Q: What does r2SCAN with spin–orbit coupling give for holes in CuAlTeS (Cc)?
A: The maximum power factor per unit relaxation time (PF/τ) for Seebeck magnitudes ≥ 100 μV/K at 300 K is 4.3 ×10¹⁰ W/(m K² s).